Computed values

With r2SCAN, we obtain for interstitial O in amorphous Ga-Zn oxide (Ga:Zn = 1:5) (at a site where it rests at charge 0 as a peroxide ion, with O bonded to Zn at 1.90 Å, Zn at 1.97 Å, and O bonded to Zn at 2.07 Å, Zn at 2.08 Å) (remark: a learned potential made the glass; not checked against measurements, and a related check on crystals missed; the RPA puts such levels lower in energy; one site in one model) an Ec − ε(0/-2) of 0.87 eV.
With r²SCAN-D4//ωB97X-D3(BJ), we obtain for the gas-phase dissociative electron attachment e⁻ + AlMe2(OAc) → AlMe2⁻ + OAc (remark: not checked against measurements) a thermochemical onset at 0 K of 4.89 eV.
Calculations on O_i in monoclinic ZrO2 (charge -1, spin 1/2, about C1 symmetry, nucleus: O with 3 Zr at 2.05 to 2.16 Å, 2.52 Å from the atom with the most spin) with r²SCAN on HSE06 geometries (remark: this charge is never the stable one; the sign means little, as η is near 1) yield a CQ(¹⁷O) of 0.71 MHz.
Calculations on the reaction HfCl4(g) + SiH2Cl2(g) → Hf(SiHCl2)Cl3(g) + HCl(g) with r²SCAN-D4//ωB97X-D3(BJ) (remark: not checked against measurements) yield an enthalpy change from reactants to products at 298 K of 197.8 kJ/mol.
With r²SCAN+rVV10//rev-vdW-DF2, we obtain for the formation of Al(N(CH3)2)3Cl* and Ti(CH3)Cl2* from Al(N(CH3)2)3* and Ti(CH3)Cl3* on the Al termination of γ-TiAl(110) (remark: the same calculation in rev-vdW-DF2 missed its lab check; the slab's lower magnetic state isn't used) an activation energy relative to the separately adsorbed reactants of 1.28 eV.
With HSE06-D3(BJ)//r²SCAN+rVV10, we obtain for the reaction O-H* + SiH3Me → O-SiH2Me* + H2 (SiH3Me = methylsilane) on a-Al2O3 with a surface OH coverage of 7.2 per nm² (1.11 nm² supercell) (remark: not checked against measurements; one patch of a glass that a learned potential made; other bonds change too; the slab has a lower form) an adsorbed-product state energy with respect to the isolated reactants of -0.81 eV, a ΔE, separated reactants → separated products of -0.67 eV and an E_des of the gaseous product of 0.14 eV.
With PBEsol, we obtain for the Σ11 (332)[1-10] symmetric tilt grain boundary in rock-salt MgO (remark: not checked against measurements) a W_sep of 3.61 J m-2.
Calculations on a nearest-neighbor Si_N–H_i pair in beta-Si3N4 (charge +1, spin 1/2, on the N site with 3 Si at a mean 1.74 Å, about Cs symmetry, nucleus: Si with 4 N at 1.70 to 1.83 Å, 4.62 Å from the atom with the most spin) with PBEsol on HSE06 geometries (remark: this charge is never the stable one; the isotropic part lacks core polarization) yield a ²⁹Si isotropic hyperfine coupling constant of -22.9 MHz and an anisotropic HF interaction constant b for ²⁹Si (defined by A∥ = a + 2b) of -1.63 MHz.